DD-PBE0 on HSE06 geometries predicts that Tc on Ti's site in rutile TiO2 in P42/mnm (charge +1, spin 1, about C2 symmetry, nucleus: Ti with 6 O at 1.88 to 2.03 Å, 3.01 Å from the atom with the most spin, mean of 2 alike) (remark: not checked against measurements) has a CQ(⁴⁷Ti) of -17.7 MHz. PBEsol on HSE06 geometries gives Os_{Ti} in tetragonal TiSrO₃ (charge +3, spin 1/2, about C1 symmetry, nucleus: Ti with 6 O at 1.86 to 2.11 Å, 4.0 Å from the atom with the most spin, mean of 2 alike) (remark: not checked against measurements; some of the distortion may be the host's own) a CQ(⁴⁷Ti) of 20.2 MHz. PBEsol on HSE06 geometries predicts that Lu_{Hf}-Ti_{Hf} in monoclinic HfO₂ (charge +2, spin 3/2, about C1 symmetry, nucleus: Ti with 7 O at 1.83 to 2.21 Å, part of the defect, 2.12 Å from the atom with the most spin) (remark: not checked against measurements) has a CQ(⁴⁷Ti) of -31.6 MHz.